Computed values

compound & system & theory & remark & interatomic distance between bonded Cl and Mo atoms [angstrom] & height relative to the topmost heavy atom of the surface before adsorption [angstrom] \\
\hline
pristine bixbyite-type In2O3(111) & Cl atom (bonded to Mo) of intact adsorbed MoO2Cl2, surface coverage 0.56 nm⁻² & r2SCAN+rVV10 & at best metastable, as a reacted form is lower & 2.29 & 3.7 \\